When substitutional lead on the molybdenum site in Mo3Ni [#223] (substitution level 1/24) is calculated with mBEEF, the density of states within about 0.4 eV of the Fermi energy is 0.977 states/eV per atom. We ran PBEsol on neutral interstitial oxygen in Ca3YAu4 [#229] (calculated in a cell of 32 atoms) and found that its density of states within about 0.4 eV of the Fermi energy is 0.568 states/eV per atom.